Calculated properties

amorphous SiO<sub>2</sub> with 4.1 OH groups/nm², O atom (in C4H11O3Si; bonded to H and Si; donating an H bond to O) of the adsorbed product of the step O-Si(OEt)3* + H2O → O-Si(OH)(OEt)2* + EtOH (earlier: Si(OEt)4 binds at O-H and loses OEt as EtOH), areal coverage of 0.69 per square nanometer | r2SCAN on r2SCAN+rVV10 geometries (remark: one small patch, and a learned potential made the glass; the surface is metastable, as it has a lower form; the product may have lower forms) | Bader charge on O in the ground state: -1.51 e | O Bader charge (core-hole state, incl. hole charge): -0.87 e | screening electrons gained by the adsorbate with the core hole (Bader count, which overstates charge transfer): 0.12
clean InP(110) slab, O atom (bonded to P and 2 In of the surface) of reacted O3 (split into 3 × O (on In and P)), areal coverage of 0.68 per square nanometer | r2SCAN on r2SCAN+rVV10 geometries (remark: other products may be lower) | Bader charge on O in the ground state: -1.48 e | O Bader charge (core-hole state, incl. hole charge): -0.90 e | screening electrons gained by the adsorbate with the core hole (Bader count, which overstates charge transfer): 0.39
adsorbate-free Si(100) with buckled Si-Si dimers in a p(2×2) arrangement, O atom (bonded to C, and to Si of the surface; O-C 1.20 Å, O-surface Si 1.95 Å) of intact adsorbed Mo(CO)6, areal coverage of 0.85 per square nanometer | r2SCAN on r2SCAN+rVV10 geometries (remark: at best metastable, as a reacted form is lower) | Bader charge on O in the ground state: -1.34 e
clean monoclinic HfO<sub>2</sub>(001) surface, surface O atom (bonded to W of the adsorbate; 2.8 Å above the adsorbate-free surface's top heavy atom) beside reacted WF6 (split into F5OW (with O from the slab, on Hf) and F (on Hf)), areal coverage of 0.95 per square nanometer | r2SCAN on r2SCAN+rVV10 geometries (remark: the surface is metastable, as it has a lower form; other products may be lower; less sure, as electrons probably drifted into a level that the hole pulls down) | O Bader charge (core-hole state, incl. hole charge): -0.45 e